First-principles data

At the r2SCAN+rVV10 level, Zn-Si co-doped h-BN-like GaN (16.7% Zn, 16.7% Si of cation sites), constrained to be planar (stress-free, one quasi-random Ga32Zn8Si8N48 cell) (remark: not checked against measurements) shows an energy above the wurtzite phase of 483.8 meV per formula unit.
At the r2SCAN+rVV10 level, planar-constrained hexagonal h-Al0.83Sc0.17N with 8.33% of the cations replaced by Lu (stress-free, one quasi-random Al36Sc8Lu4N48 cell) (remark: not checked against measurements) shows an energy above the wurtzite phase of 137.7 meV per formula unit.
According to HSE06 on r2SCAN+rVV10 geometries, zinc blende Al0.75Sc0.25N with Ca on 4.17% of the cation sites and Zr on 4.17% of the cation sites (stress-free, one quasi-random Al32Sc12Zr2Ca2N48 cell) (remark: not checked against measurements) has an energy above the wurtzite phase of 130.1 meV per formula unit.
According to HSE06 on r2SCAN+rVV10 geometries, planar-constrained hexagonal h-GaN with 37.5% of the cations replaced by Sc (stress-free, one quasi-random Ga30Sc18N48 cell) (remark: not checked against measurements) has an energy above the wurtzite phase of 176.1 meV per formula unit.
According to HSE06 on r2SCAN+rVV10 geometries, Ca-Ta co-doped h-BN-like GaN (33.3% Ca, 16.7% Ta of cation sites), constrained to be planar (stress-free, one quasi-random Ga24Ca16Ta8N48 cell) (remark: not checked against measurements) has an energy above the wurtzite phase of 123.6 meV per formula unit.
At the LDA level, zincblende AlN with 8.33% Y cation substitution (stress-free, one quasi-random Al44Y4N48 cell) (remark: not checked against measurements) shows an energy above the wurtzite phase of 85.6 meV per formula unit.
At the HSE06 on r2SCAN+rVV10 geometries level, NaCl-type AlN with beryllium substituting for 2.08% of the cations and oxygen for 2.08% of the anions (stress-free, one quasi-random Al47BeN47O cell) (remark: the same calculation in r2SCAN+rVV10 missed its lab check) shows an energy above the wurtzite phase of 296.3 meV per formula unit.
At the LDA level, zincblende GaN with 8.33% Yb cation substitution (stress-free, one quasi-random Ga44Yb4N48 cell) (remark: not checked against measurements) shows an energy above the wurtzite phase of 20.7 meV per formula unit.
At the HSE06 on r2SCAN+rVV10 geometries level, Mg/Ti co-doped zinc-blende Al0.67Sc0.33N (8.33% Mg and 8.33% Ti, as fractions of cation sites) (stress-free, one quasi-random Al24Sc16Ti4Mg4N48 cell) (remark: not checked against measurements) shows an energy above the wurtzite phase of 122.6 meV per formula unit.
According to HSE06 on r2SCAN+rVV10 geometries, planar-constrained hexagonal h-Ga0.75Sc0.25N with 12.5% of the cations replaced by Y (stress-free, one quasi-random Ga30Sc12Y6N48 cell) (remark: not checked against measurements) has an energy above the wurtzite phase of 194.8 meV per formula unit.
According to r2SCAN, NaCl-type AlN with titanium substituting for 4.17% of the cations and carbon for 4.17% of the anions (stress-free, one quasi-random Al46Ti2C2N46 cell) (remark: the same calculation in r2SCAN+rVV10 missed its lab check) has an energy above the wurtzite phase of 323.4 meV per formula unit.
At the r2SCAN level, zincblende Al0.75Sc0.25N with 16.7% In cation substitution (stress-free, one quasi-random Al28Sc12In8N48 cell) (remark: not checked against measurements) shows an energy above the wurtzite phase of 81.8 meV per formula unit.
According to HSE06 on r2SCAN+rVV10 geometries, Zn-Hf co-doped h-BN-like AlN (25% Zn, 25% Hf of cation sites), constrained to be planar (stress-free, one quasi-random Al24Zn12Hf12N48 cell) (remark: not checked against measurements) has an energy above the wurtzite phase of 112.9 meV per formula unit.
According to HSE06 on r2SCAN+rVV10 geometries, zincblende AlN with 33.3% In cation substitution (stress-free, one quasi-random Al32In16N48 cell) (remark: not checked against measurements) has an energy above the wurtzite phase of 22.8 meV per formula unit.
At the HSE06 on r2SCAN+rVV10 geometries level, zinc-blende-type GaN alloyed with Ge, with cation-site fractions of 6.25% Ge and 2.08% compensating vacancies (stress-free, one quasi-random Ga44Ge3N48 cell) (remark: not checked against measurements) shows an energy above the wurtzite phase of 23.4 meV per formula unit.
At the r2SCAN+rVV10 level, zinc-blende Al0.75Sc0.25N doped with 6.25% Ca on the cation sublattice and compensated by 2.08% vacancies on the N sublattice (stress-free, one quasi-random Al33Sc12Ca3N47 cell) (remark: not checked against measurements) shows an energy above the wurtzite phase of 133.9 meV per formula unit.
At the r2SCAN level, B1-phase AlN with Sc occupying 16.7% of cation sites (stress-free, one quasi-random Al40Sc8N48 cell) (remark: the same calculation in r2SCAN+rVV10 missed its lab check) shows an energy above the wurtzite phase of 250.1 meV per formula unit.
At the LDA level, rock salt-type GaN:Mg,Hf (4.17% Mg, 4.17% Hf, relative to all cations) (stress-free, one quasi-random Ga44Mg2Hf2N48 cell) (remark: the same calculation in r2SCAN+rVV10 missed its lab check) shows an energy above the wurtzite phase of 742.7 meV per formula unit.
At the r2SCAN level, zinc blende GaN with Ge on 18.8% of the cation sites and compensating vacancies on 6.25% of the cation sites (stress-free, one quasi-random Ga36Ge9N48 cell) (remark: not checked against measurements) shows an energy above the wurtzite phase of 27.8 meV per formula unit.
According to LDA, rock salt GaN with Mg on 4.17% of the cation sites and O on 4.17% of the anion sites (stress-free, one quasi-random Ga46Mg2N46O2 cell) (remark: the same calculation in r2SCAN+rVV10 missed its lab check) has an energy above the wurtzite phase of 798.9 meV per formula unit.
At the r2SCAN level, zinc-blende-type GaN alloyed with Si, with cation-site fractions of 18.8% Si and 6.25% compensating vacancies (stress-free, one quasi-random Ga36Si9N48 cell) (remark: not checked against measurements) shows an energy above the wurtzite phase of 34.6 meV per formula unit.
At the PBEsol level, layered hexagonal (held flat) Al0.67Sc0.33N with Mg on 6.25% of the cation sites and compensating vacancies on 2.08% of the N sites (stress-free, one quasi-random Al29Sc16Mg3N47 cell) (remark: not checked against measurements) shows an energy above the wurtzite phase of 28.9 meV per formula unit.
At the PBEsol level, Zn/Ta co-doped zinc-blende AlN (4.17% Zn and 2.08% Ta, as fractions of cation sites) (stress-free, one quasi-random Al45Zn2TaN48 cell) (remark: not checked against measurements) shows an energy above the wurtzite phase of 52.5 meV per formula unit.
At the HSE06 on r2SCAN+rVV10 geometries level, zincblende AlN with 33.3% Dy cation substitution (stress-free, one quasi-random Al32Dy16N48 cell) (remark: not checked against measurements) shows an energy above the wurtzite phase of 95.8 meV per formula unit.
At the r2SCAN level, B1-phase Al0.67Sc0.33N with Y occupying 2.08% of cation sites (stress-free, one quasi-random Al31Sc16YN48 cell) (remark: the same calculation in r2SCAN+rVV10 missed its lab check) shows an energy above the wurtzite phase of 157.6 meV per formula unit.
At the r2SCAN level, NaCl-type AlN with Si on 12.5% of cation sites, compensated by 4.17% cation-site vacancies (stress-free, one quasi-random Al40Si6N48 cell) (remark: the same calculation in r2SCAN+rVV10 missed its lab check) shows an energy above the wurtzite phase of 360.7 meV per formula unit.
According to r2SCAN, Be-Sn co-doped h-BN-like GaN (16.7% Be, 16.7% Sn of cation sites), constrained to be planar (stress-free, one quasi-random Ga32Be8Sn8N48 cell) (remark: not checked against measurements) has an energy above the wurtzite phase of 396.5 meV per formula unit.
According to LDA, Ca-Ti co-doped h-BN-like GaN (12.5% Ca, 12.5% Ti of cation sites), constrained to be planar (stress-free, one quasi-random Ga36Ca6Ti6N48 cell) (remark: not checked against measurements) has an energy above the wurtzite phase of 281.3 meV per formula unit.
At the LDA level, zinc-blende-type Al0.75Sc0.25N alloyed with Zr, with cation-site fractions of 6.25% Zr and 2.08% compensating vacancies (stress-free, one quasi-random Al32Sc12Zr3N48 cell) (remark: not checked against measurements) shows an energy above the wurtzite phase of 135.6 meV per formula unit.
According to PBEsol, zincblende AlN with 4.17% Sc cation substitution (stress-free, one quasi-random Al46Sc2N48 cell) (remark: not checked against measurements) has an energy above the wurtzite phase of 50.4 meV per formula unit.
According to PBEsol, zinc-blende-type Zn0.67Mg0.33O alloyed with Sn, with cation-site fractions of 2.08% Sn and 2.08% compensating vacancies (stress-free, one quasi-random Zn30Mg16SnO48 cell) (remark: not checked against measurements) has an energy above the wurtzite phase of 36.3 meV per formula unit.
At the PBEsol level, rock salt-type AlN:Mg,V (16.7% Mg, 8.33% V, relative to all cations) (stress-free, one quasi-random Al36Mg8V4N48 cell) (remark: the same calculation in r2SCAN+rVV10 missed its lab check) shows an energy above the wurtzite phase of 119.0 meV per formula unit.